Nb migration along the Σ5 (310)[001] symmetric tilt grain boundary in fcc Rh
functional: PBEsol
remark: the same calculation in r2SCAN missed its lab check
activation enthalpy of diffusion in the [1-30] direction, including any defect formation enthalpy: 1.86 eV